- Ca2ZrMoO6 (P21/c): r2SCAN+U mean vibrational wavenumber of the Ca sublattice 205 cm^-1, mean vibrational wavenumber of the Zr sublattice 232 cm^-1, mean vibrational wavenumber of the Mo sublattice 247 cm^-1, mean vibrational wavenumber of the O sublattice 405 cm^-1
- Li3LaTe3 (R-3): r2SCAN+rVV10 mean vibrational wavenumber of the Li sublattice 280 cm^-1, mean vibrational wavenumber of the La sublattice 102 cm^-1, mean vibrational wavenumber of the Te sublattice 88 cm^-1
- CuRh2O4 (I41/amd): r²SCAN average phonon wavenumber 360 cm^-1, Debye temperature from the mean phonon frequency 691 K, widest phononic band gap 62 cm^-1, vibrational zero-point energy 67.0 meV/atom, specific isochoric heat capacity cv at T = 298 K 0.398 J g⁻¹ K⁻¹
- dimer-phase cesium antimony iodide: r2SCAN+rVV10 mean vibrational wavenumber of the Cs sublattice 36 cm^-1, mean vibrational wavenumber of the Sb sublattice 110 cm^-1, mean vibrational wavenumber of the I sublattice 63 cm^-1